Simulation summary

Tl5Tm2Bi3Te10 (C2/m, No. 12) | r2SCAN+rVV10 | density: 7.91 g/cm³ | energy above competing phases: 5 meV/atom
RbTlCrF4 (I-4m2, No. 119), transition: Néel | PBE force theorem, mean field | mean-field Néel temperature by the force theorem: 177 K
Li2V(PO4)F2 (Pc, No. 7) | r2SCAN+U (remark: the magnetic order is undecided) | largest atomic moment: 1.52 μB | magnetisation: 0.22 T | lead of parallel spins over the best other order: 0.0 meV per magnetic atom
SrNd2Te4 (I-42d) | PBE | formation energy: -1.52 eV per atom
Pd4Bi (I4/m, No. 87) | PBE | formation energy: -0.21 eV per atom
LaSc(BO3)2 (R-3, No. 148), spin-paired calculation | r²SCAN | density: 4.24 g/cm³ | cohesive energy: 7.03 eV/atom
alphaII-VO(PO4) | r2SCAN+rVV10 | density: 3.51 g/cm³ | energy above competing phases: -90 meV/atom | cohesive energy: 5.72 eV/atom
Cs2MnF5 (P4/mmm, No. 123) | r²SCAN | volume: 21.7 Å³ per atom
LiAc2OsO6 (P21/c) | r²SCAN | calculated band gap: 1.15 eV
CrHfF6 (I4/mmm, No. 139) | r2SCAN+U | density: 4.14 g/cm³ | energy above competing phases: 34 meV/atom
BaAl4S7 (Cm) | r2SCANh | calculated band gap: 3.48 eV
Rh3CdPbS2 (R-3m) | r²SCAN | magnetic moment: 0.00 μB per atom